{"compound": "tetragonal KPt2N", "space_group": "P4/mmm", "method": "r²SCAN", "volume [Å3/atom]": 21.5}
{"compound": "hexagonal Ni3GaAl2", "space_group": "P6/mmm", "method": "r²SCAN", "volume [Å3/atom]": 13.8}
{"compound": "monoclinic Ba2Be(PO4)2", "space_group": "Pc", "method": "r²SCAN", "volume [Å3/atom]": 14.4}
{"compound": "orthorhombic SrPb2AuO6", "space_group": "Cmmm", "method": "r²SCAN", "volume [Å3/atom]": 15.3}